Simulation summary

- tetragonal palladous oxide: r2SCAN visible light transmission (VLT) at 200 nm film thickness 0.0 %
- rhombohedral PbHgO3 (R-3c, No. 167): r2SCAN visible light transmission (VLT) at 200 nm film thickness 5 %
- tetragonal Sr2As (I4/mmm, No. 139): r2SCAN visible light transmission (VLT) at 200 nm film thickness 5 %
- orthorhombic TiCoP (Pnma, No. 62): r2SCAN visible light transmission (VLT) at 200 nm film thickness 0.0 %, optical reflectivity at a wavelength of 555 nm 50 %, plasmonic quality factor −ε1/ε2 at 555 nm 0.00, reflectivity difference ΔR between polarisations at λ = 555 nm 15 points